DFT results

Ru in place of one Si atom 0.4 Å below the Si-terminated ZrSi2(021) surface, axes c < a < b, Ru relaxes off the site by rev-vdW-DF2 -> shortest d(Ru–Zr) 2.90 Å